RPBE ΔSCF on r²SCAN+rVV10 geometries predicts that a surface W atom (bonded to 10 W, and to O of the adsorbate; 0.1 Å above the adsorbate-free surface's top heavy atom) beside intact adsorbed H2O on bare W(110) slab (coverage 0.88 × 10¹⁴ cm⁻²) (remark: its lab check passed, but had no case like this) has a BE(W 4f7/2) relative to the Fermi edge with single-line experimental calibration of 31.39 eV and a W 4f7/2 chemical shift referenced to the substrate's own W 4f7/2 line of 0.00 eV.
PBEsol on HSE06 geometries gives a Li atom occupying a Ga lattice site next to a Be interstitial defect in gallium(III) nitride (charge +1, spin 1/2, about Cs symmetry, nucleus: N with 1 Li at 1.93 Å and 3 Ga at 1.95 to 2.03 Å, with the most spin) an isotropic part of the nitrogen-14 hyperfine tensor of 11.7 MHz, an axial part b of the ¹⁴N hyperfine interaction (A∥ = a_iso + 2b) of 19.6 MHz, a quadrupolar coupling constant CQ for nitrogen-14 of 1.39 MHz and a spin-up minus spin-down electron count in the atom's Voronoi cell of 0.422 electrons.
HSE06 gives S on O's site next to a vacancy of Ga in beta-Ga2O3 (space group C2/m) (on the Ga site with 4 O neighbours at a mean 1.84 Å and the O site with 3 Ga neighbours at a mean 1.91 Å, net spin 1 μB at charge -2 and 0 μB at charge -3) (remark: one charge is never the lowest (negative U); the host also self-traps holes; such energies were too low in their lab check) a vertical emission energy for radiative hole capture at charge state -3 of 1.96 eV and a vertical hole photoionization energy of the defect in charge state -2 of 3.96 eV.
PBEsol gives the band of the C-C stretch of CH3 bonded to C (mixed with the N-C stretch of CH3 bonded to N; N-C stretch of CH2 bonded to C and N; the 2nd highest in wavenumber of 3 such; one mode per cell) at the reacting site after the step Si-H* + Hf(NEtMe)4 → Si-Hf(NEtMe)3* + HNEtMe on H-terminated Si(100)-(2×1) (one H per dimer atom) (in-plane cell area of 1.2 nm²) (remark: not checked against measurements; the product may have lower forms; rough, from few k-points) an IR band intensity per simulation cell (sum over both field directions parallel to the surface) of 62 km/mol.
DD-PBE0 on HSE06 geometries gives a Ti atom occupying a Zr lattice site next to an O vacancy in monoclinic zirconium dioxide (space group P21/c, #14) (net charge +1, electron spin 1/2, host O site with 3 bonds to Zr averaging 2.09 Å, symmetry close to C1) a combined contribution of all oxygen atoms to the net spin magnetisation of 0.10 electrons, a combined contribution of all titanium atoms to the net spin magnetisation of 0.86 electrons and a combined contribution of all zirconium atoms to the net spin magnetisation of 0.04 electrons.
RPBE//rev-vdW-DF2 predicts that the reaction Mo(CH2CHCH2)Cp(CO)2* → Mo(CH2CCH2)Cp(CO)2* + H* on Mo(321) precovered with 10.8 NH per nm² (in-plane cell area 1.67 nm²) has an apparent activation barrier, referenced to the gas-phase reactant of 1.78 eV.
HSE06 gives Ga on Si's site next to N on C's site in 4H-SiC (space group P63mc) (in its lowest form at each charge) (remark: not checked against measurements) an Ω_rel at q = 0 of 1.5 Å3, a formation energy sensitivity to equibiaxial tensile strain in the (001) plane for the defect with charge 0, ∂E_form/∂ε of -38 meV/% and a ∂E_form/∂ε for [100] uniaxial loading with free lateral relaxation, tensile strain positive, charge 0 of -15 meV/%.
DD-PBE0 + transition-state theory with r²SCAN prefactors gives low-density a-InGaZnO4 (5.53 g/cm³) with interstitial H (simulation cell of 168 atoms, sample ID 8) (remark: a learned potential made the glass; the activation energy is too high, to judge by measurements) a lg(D / cm² s⁻¹) at 100 °C for q = +1 of -19.4, a lg(D / cm² s⁻¹) at 200 °C for q = +1 of -15.6, a lg(D / cm² s⁻¹) at 300 °C for q = +1 of -13.0 and a lg(D / cm² s⁻¹) at 400 °C for q = +1 of -11.3.
HSE06 predicts that a Ga atom occupying an Al lattice site next to an Y atom occupying an Al lattice site in aluminum nitride (q = +1, S = 1/2, approximately C1 symmetry) has a combined contribution of all aluminum atoms to the net spin magnetisation of 0.00 electrons, a combined contribution of all gallium atoms to the net spin magnetisation of -0.01 electrons, a combined contribution of all nitrogen atoms to the net spin magnetisation of 0.96 electrons and a combined contribution of all yttrium atoms to the net spin magnetisation of 0.05 electrons.
PBEsol on rescaled r²SCAN geometries predicts that one fluorine atom captured by a single vacancy in hafnium (space group P63/mmc, #194) (vacancies in thermal equilibrium, HF and H2 partial pressures of 1 bar each, neglecting compound formation) (remark: not checked against measurements) has a log₁₀ ceq (dissolved F atoms per host atom, T = 100 °C) of -16.4, a log₁₀ ceq (dissolved F atoms per host atom, T = 400 °C) of -10.7 and a log₁₀ ceq (dissolved F atoms per host atom, T = 800 °C) of -7.9.
RPBE//r²SCAN+rVV10 gives the etch step *AlF2 + HF(g) → *AlF2-F + H (on 1 O), where F is shared with Al (HF splitting its H-F bond; once the site has reacted with 2 HF) on bare α-Al2O3(1-102) (1.22 nm² cell) (remark: not checked against measurements; a barrierless path may exist; a higher saddle may lie on the way; the saddle covers only a later part of the step; the saddle covers only part of the step) an Ea (reverse) of -0.06 eV.
TASK on r²SCAN geometries gives 3C-SiC (space group F-43m) doped with 1.5×10²¹ cm⁻³ V occupying 3.12% of the Si sites (non-SOC calculation, ordered array of charge-neutral dopants, undoped r2SCAN cell parameters, dopant point group -42m) (remark: not checked against measurements; another form is close in energy, and other methods may prefer it) a scattering potential of the dopant for conduction electrons (product of cell volume and r.m.s. matrix element, wave vector change 1.44 Å⁻¹, 0.00 eV from the band edge) of 3 eV Å³.
TASK on r²SCAN geometries gives In2O3 (cubic, Ia-3) with a substitutional Se content of 4.8×10²⁰/cm³ (1.04% of O lattice sites) (neutral dopants in a periodic supercell, undoped r2SCAN lattice parameters, without SOC) (remark: not checked against measurements) a calculated ⟨EIB⟩ − EV of the lowest gap impurity band of 0.20 eV, a calculated bottom of the lowest dopant-induced band in the gap, with respect to the VBM of 0.19 eV, a calculated EIB,top − E_VBM for the lowest in-gap impurity band of 0.22 eV, a lowest in-gap IB filling of 100 %, a Se-projected weight of the lowest gap impurity band of 26 % and a Se-neighbor fraction of the lowest IB in the gap of 7 %.
PBEsol + non-self-consistent spin-orbit coupling on rescaled r²SCAN geometries predicts that a free-standing 1.12 nm thick (101) film of Mo2N (space group I41/amd) (18 atomic layers, both faces Mo-terminated and cut 0.94 Å above the next Mo/N layer, 300 K, current along [010]) (remark: not checked against measurements) has a ballistic conductance per unit width G/W of 5.98 G₀/nm, a ballistic conductance per unit cross-sectional area of 0.415 ×10¹⁵ S/m², a ballistic conductance per unit area relative to bulk of 0.441 and a fraction of bulk conductivity at the same constant scattering time of 0.262.
r2SCAN predicts that a Ti atom occupying a Hf lattice site next to a H interstitial defect in monoclinic hafnia (total spin moment of 0 μB in the -1 charge state and 1 μB in the -2 charge state, with a metastable structure in the -2 charge state) (remark: one charge is never the lowest (negative U); the pair isn't bound at some charges; from an extrapolated curve; such values missed their lab check) has a reorganisation energy λ for q = -2, starting at the q = -1 equilibrium geometry of 0.97 eV and a mean number of phonons emitted (Huang–Rhys factor) on relaxing in charge state -2 from the charge -1 geometry of 21.
LAK on r²SCAN geometries gives a Zn atom (with a share of the trapped electrons; neighbours O at 1.96, 1.99 and 2.08 Å; nearest metal Zn at 2.44 Å; 1.65 Å from the defect) at an O vacancy (charge 0; the missing O was bonded to 3 Zn; nearest metals Zn at 1.5 Å, Zn at 1.7 Å, Zn at 1.7 Å, Zn at 2.9 Å and Zn at 3.2 Å) in amorphous In-Zn mixed oxide with a molar In-to-Zn ratio of 1:2 (remark: such values missed their lab check; a learned potential made the glass) a zinc-67 quadrupolar coupling C_Q of 17.0 MHz and an asymmetry parameter of the nuclear quadrupole interaction of 0.84.